When the Cu interstitial in α-quartz silicon dioxide (total spin moment of 1 μB in the 0 charge state and 0 μB in the -1 charge state, with a metastable structure in the -1 charge state) is calculated with r²SCAN (remark: one charge is never the lowest (negative U)), the configuration coordinate displacement ΔQ for the 0/-1 transition is 3.36 amu^½ Å and the peak atomic displacement for the 0/-1 charge-state pair is 0.27 Å.